Hf at the (11-21)[1-100] symmetric tilt grain boundary in hcp Ru, most stable site, one solute atom per 0.84 nm²
functional: r2SCAN meta-GGA
shortest Hf-Ru distance from the solute: 2.61 Å
Bader charge of solute Hf: 1.61 e
local magnetic moment of the Hf solute from Hirshfeld analysis: 0.00 μ_B
Voronoi volume of the Hf solute: 14.7 Å^3

ZrSiO4 (I41/amd), Al on Si's site next to a vacancy of O, charge 0, spin 1/2, about Cs symmetry, nucleus: Zr with 7 O at 2.09 to 2.23 Å, 3.07 Å from the atom with the most spin
functional: PBEsol on HSE06 geometries
remark: the isotropic part lacks core polarization
b(⁹¹Zr) (axial hf coupling, A∥ = a + 2b): -6.79 MHz

the reaction Rh(CH2CHCHCH2)(Cp)* → Rh(CH2CHCCH2)(Cp)* + H* on Rh(111) precovered with 5.7 NH per nm², 1.57 nm² cell
functional: rev-vdW-DF2
r(C···H) of the scissile bond in the transition structure: 1.85 Å
absolute value of the transition-state imaginary frequency, frozen slab: 322 cm⁻¹
q$_{ads}$(TS), net Bader charge: -0.31 e
ΔZPE‡ (forward): -0.17 eV

non-crystalline In–Ga–Zn oxide with [In]:[Ga]:[Zn] = 2:1:1, O atom (bonded to 3 In and 1 Ga; 3.28 Å from the defect) at interstitial H (charge -1; as H on metal; nearest metals In at 1.8 Å, In at 2.1 Å, In at 2.8 Å, Ga at 3.1 Å and In at 3.2 Å)
functional: r2SCAN meta-GGA
remark: such values missed their lab check; a learned potential made the glass; usually not the lowest form at this charge
C_Q (e²qQ/h) of ¹⁷O: 2.49 MHz
η (EFG): 0.24

Co (P63/mmc), cleavage through a sheet of Ir on Co sites in the (0001) plane, 4.78 Ir per nm² or 1 per 4 primitive cells of the plane, neutral cell, cut between atomic planes 1.98 Å apart
functional: r2SCAN on rescaled PBEsol geometries
remark: not checked against measurements
rigid ΔW$_{sep}$ per Ir atom (doped minus pure crystal): -0.22 eV
critical cleavage stress σ$_c$ for rigid separation, estimated at the PBEsol peak-stress opening: 33.4 GPa
estimated change in peak cohesive stress (σ$_{max}$ − σ$_{max}$,pure)/σ$_{max}$,pure at the PBEsol peak-traction opening: -3.7 %

Pca2₁ Hf$_{0.75}$Zr$_{0.25}$O$_2$ with 12.5% Gd on cation sites, compensated by vacancies on 3.12% of O sites, zero pressure, single Hf$_{21}$Zr$_7$Gd$_4$O$_{62}$ SQS realization, uniform (no nucleation or domain walls) switching via Pbcm with through-plane O displacement past the cations
functional: HSE06 on r2SCAN+rVV10 geometries
remark: 4f levels left out
calculated electronic band gap (at the transition state): 4.7 eV

amorphous Si$_2$N$_2$O with surface concentrations [NH$_2$] = 1.7 nm⁻², [OH] = 3.4 nm⁻² and [NH] = 3.4 nm⁻², etch step (*NH)(*O)SiF2 + HF(g) → (*NH)SiF3 + *OH (HF breaking the Si-O back bond, with a neighbouring group of the surface as the proton's relay; once the site has reacted with 1 HF), at the Si that loses its 1.62 Å bond, starting from F at 1.58 and 1.60 Å, O at 1.62 Å and N at 1.68 Å, 1.18 nm² surface cell
functional: HSE06-D3(BJ)//r2SCAN+rVV10
remark: its edge-sharing tetrahedra may be unusually reactive; one patch of a glass that a learned potential made; one site of one small amorphous model; the surface is metastable, as it has a lower form
calculated band gap of the thin slab with adsorbed products, including surface states: 5.09 eV

Ge (Fd-3m) with Zn on 1.56% of the Ge sites (6.8×10²⁰ cm⁻³), periodic array of neutral dopants, at the undoped r2SCAN lattice, no spin-orbit coupling, conduction band edge taken at L
functional: HSE06 on r2SCAN geometries
remark: not checked against measurements
cell volume times rms matrix element of the dopant potential between valence states separated by 0.55 Å⁻¹ and lying 0.38 eV from the band edge: 130 eV Å³